First-principles data

[transition-state theory on ωB97M-V//r2SCAN+rVV10] amorphous SiO2 film surface with an areal OH density of 4.1/nm², reaction O-H* + Ru(PhEt)(Et-chd) → O-Ru(PhEt)(Et-chd·H)* (Ru(PhEt)(Et-chd) = (1-ethyl-1,4-cyclohexadiene)(ethylbenzene)ruthenium) at a full inhibitor layer of (dimethylamino)trimethylsilane (bound by SiMe3(NMe2) + H* → SiC3H9* + C2H7N; 2.8 per nm²), 1.45 nm² supercell, gas pressure 10 Pa (remark: not checked against measurements; a higher saddle may lie on the way; a spectator ligand has slipped on or left its metal; an unconfirmed saddle; one patch of a glass that a learned potential made; the slab has a lower form; with estimated vibrations): log10 of the reverse rate constant in s⁻¹ at 250 °C = 4.2
[transition-state theory on optB88-vdW//r2SCAN+rVV10] bare Ru(0001), 1,2-ethanedithiol adsorbed, 1.01 nm² cell, gas at 10 Pa (remark: not checked against measurements): log10(equilibrium coverage) of the molecularly adsorbed species at 250 °C, as a fraction of sites and with reactions neglected = 0.0
[HISS] a regular Al-O bond near the interface of amorphous Al2O3 on amorphous InGa3Zn2O8, 0.1 Å into the amorphous InGa3Zn2O8 from interface 1, total charge 0, reaction: among the atoms of Al-O + H2, a step that breaks In-O and H-H and forms In-H, Zn-O and O-H (remark: one path at one site in one model; a more direct path may be much lower; not checked against measurements): ETS − E(site⁰) − E(H2, gas) = 2.25 eV
[HSE06 + Boltzmann transport with a constant mean free path] Ca3Ag8 (#229), r²SCAN geometry (remark: not checked against measurements): transverse orbital magnetoresistance Δρ/ρ at Bλ = 100 T nm (averaged over three axes) = 7.0 %, transverse orbital magnetoresistance Δρ/ρ at Bλ = 1000 T nm (averaged over three axes) = 160 %, longitudinal Lorentz-force magnetoresistance Δρ/ρ0 (three-axis mean, B × mean free path = 100 T nm) = 4.5 %, longitudinal Lorentz-force magnetoresistance Δρ/ρ0 (three-axis mean, B × mean free path = 1000 T nm) = 49 %
[rev-vdW-DF2//r2SCAN+rVV10] amorphous Al2O3 film surface with an areal OH density of 7.2/nm², reaction Mo(CO)6 → Mo(CO)5* + CO at a full inhibitor layer of benzenethiol (bound by PhSH + OH* → C6H5S* + H2O; 2.7 per nm²), simulation cell cross-section 1.11 nm² (remark: not checked against measurements; one patch of a glass that a learned potential made; the slab has a lower form): ΔE_rxn (separated reactants → adsorbed products) = 1.73 eV, reaction energy between isolated reactants and isolated products = 1.43 eV
[r2SCAN+rVV10] H/Si(001)-(2×1) (fully covered apart from the reacting sites), band of the symmetric C-H stretch of CH3 bonded to Ge (one mode per cell) at the reacting site after the step SiH3CH3(g) → SiH3* + CH3* (at neighbouring atoms of two dimers in one row (bare Ge and bare Ge)), supercell cross-section 2.4 nm² (remark: the product may have lower forms): harmonic wavenumber = 3030 1/cm, band position with Morse anharmonic correction = 2902 1/cm, harmonic frequency ω of the deuterated analog (D for H) = 2170 1/cm
[r²SCAN] β-silicon nitride, Ag_i, most stable geometry for each charge state (remark: not checked against measurements): P_min (q = -1, EF at VBM), lowest principal value of the elastic dipole tensor Pij (P > 0 for expansion) = 5.6 eV, middle eigenvalue of the elastic dipole tensor, charge state -1, EF at the valence band maximum (positive for lattice expansion) = 7.6 eV, largest eigenvalue of the defect force-dipole tensor at charge -1, with the Fermi level at the valence band edge (positive when the defect expands the lattice) = 12.7 eV
[r²SCAN] low-density amorphous structure of InGaZnO4 at 5.53 grams per cubic centimetre, O atom (bonded to 3 In and 1 Zn at 1.98 to 2.25 Å), quenched, defect-free, sample ID 5 (remark: such values missed their lab check; a learned potential made the glass): ¹⁷O quadrupolar coupling constant C_Q = 1.52 MHz, asymmetry parameter η of the electric field gradient tensor = 0.75
[HSE06 (partly with r2SCAN force constants) + T-matrix and Boltzmann transport] monoclinic HfO2 (P21/c), Sc on Hf's site, charge -1, no free-carrier scattering, 1e20 defects/cm³, axes a < b < c (remark: the same calculation in r2SCAN missed its lab check on dopants that give free carriers; the defect's scattering is probably a little low; the host's anharmonic force constants fit less well than usual): κL along a at 300 K = 12.5 W/m·K, κL along b at 300 K = 13.4 W/m·K, κph (⊥ ab, T = 300 K) = 10.7 W/m·K
[GGA-PBEsol] La,Ge-codoped polar orthorhombic (Pca2_1) HfO2 with La on 12.5% and Ge on 6.25% of the cation sites and compensating vacancies on 3.12% of the O sites, cell and ions relaxed to zero stress, single Hf26La4Ge2O62 SQS cell, single-domain state, 1 along the long axis, 3 along P measured from the fluorite phase (remark: not checked against measurements; the polar phase is strongly distorted): stiffness matrix element C44 = 56 GPa, stiffness matrix element C55 = 20 GPa, stiffness matrix element C66 = 75 GPa
[RPBE at r2SCAN's lattice] cubic yttrium oxide, Al_Y–Si_Y pair, q = -1, point group C1 (remark: the structure may be metastable in r2SCAN): smallest bond length r(Si–O) at the defect centre = 1.748 Å, mean separation of the defect's aluminum atom from 3 neighbouring oxygen atoms = 1.830 Å
[scalar-relativistic r2SCAN] neutral H atom interacting with a neutral Ca atom in vacuum, lowest-lying state found, unrestricted orbitals: ⟨S**2⟩ at r = 0.6 Å = 0.76, ⟨S**2⟩ at r = 0.7 Å = 0.76, ⟨S**2⟩ at r = 0.8 Å = 0.76, ⟨S**2⟩ at r = 0.9 Å = 0.75, ⟨S**2⟩ at r = 1 Å = 0.75, ⟨S**2⟩ at r = 1.1 Å = 0.75
[transition-state theory on rev-vdW-DF2//r2SCAN+rVV10] clean β2(2×4)-reconstructed GaAs(001), reaction AsH3(g) → AsH2* + H* (dissociative adsorption) at the two atoms of one dimer (bare As and bare As), dimer in the top layer, surface cell of 2.55 nm² (remark: r2SCAN+rVV10 missed its lab check on barriers; a higher saddle may lie on the way): log10 of the rate in s⁻¹ per unoccupied site for gas-phase reactant at 1 Torr crossing the barrier at 400 °C = -7.8, log10 of the rate in s⁻¹ per unoccupied site for gas-phase reactant at 1 Torr crossing the barrier at 550 °C = -5.6, log10 of the rate in s⁻¹ per unoccupied site for gas-phase reactant at 1 Torr crossing the barrier at 700 °C = -4.1
[harmonic transition-state theory on rev-vdW-DF2] reaction Al(iPr-amd)Cl2* → Al(iPr-amd)Cl* + Cl* on Al/Co-terminated CoAl(110), iPr-amd: N,N'-diisopropylacetamidinate (remark: this method missed its lab check on barriers; the program warned about an electronic state): log10 k_fwd (s⁻¹) at 200 °C = 11.3, log10 k_fwd (s⁻¹) at 300 °C = 11.5, log10 k_fwd (s⁻¹) at 400 °C = 11.7, base-10 logarithm of the per-site reverse rate constant in s⁻¹ at 300 °C and unit coverages = 4.0
[rev-vdW-DF2] reaction Al(EtCp)I2* → AlI2* + (EtCp)* on Al/Ir-terminated IrAl(110) (remark: this method missed its lab check; the barrier may be too low, as DFT didn't follow the whole path; the barrier may be far too high, as the path may not begin at the reactant's lowest pose): transition-state energy relative to the adsorbed reactant = 0.91 eV, ETS − E(gas-phase reactant) = -2.75 eV
[ωB97M-V/SMD//B3LYP-D4] the first transition state in the aqueous cleavage of the Ti-O bond of Ti(OH)3-OSi(OH)3 (a cluster model of a silicate of Ti) by HCl, 3 further explicit waters, etchant at 1 mol/L, its parts already together, a path on which the metal first binds the new group; at this point: Ti-Cl forms: Ti-O Wiberg bond order (bond to the leaving group) = 0.79, IAO partial charge of the central Ti = 1.47 e, net atomic charge of the leaving O from IAO population analysis = -0.92 e, Ti-Cl WBO (bond being formed) = 0.22